Calculated properties

Cs3Ca2MgCl9 (space group P-3m1) | r2SCAN+rVV10 (remark: without LO-TO splitting) | highest-frequency Γ mode without LO–TO splitting: 313 cm-1
Ba3La4O9 (space group R3) | r²SCAN | phonon free energy Fph(50 K): 39 meV per atom | phonon free energy Fph(100 K): 35 meV per atom | phonon free energy Fph(200 K): 17 meV per atom | phonon free energy Fph(298 K): -11 meV per atom | phonon free energy Fph(600 K): -138 meV per atom | phonon free energy Fph(1000 K): -365 meV per atom
CoPdPt2O6 (space group Cmmm), 600 K | r2SCAN+U | median heat-carrier MFP: 31 nm | median velocity of the phonons responsible for heat conduction: 3.0 km/s | median phonon lifetime (heat-carrying modes): 9.5 ps
La2MgGa7 (space group P-4m2) | r²SCAN | phonon energy at 50% accumulation of the 77 K electrical resistivity: 9.7 meV